First-principles data

Sn2Ge2S4TeSe3, sheet | PBEsol | E_mix (reference: SnGeS₂Se₂ and SnGeS₂Te₂ sheets of the same type): 15.85 meV atom⁻¹